Rb3Na2GaF9 in P-3m1 | r2SCAN | total magnetic moment per atom: 0.07 Bohr magnetons per atom
GdPdCd in P-62m | r2SCAN | ρλ product along the least favorable axis: 23.9 ×10⁻¹⁶ Ω m² | current spin polarization: 8 %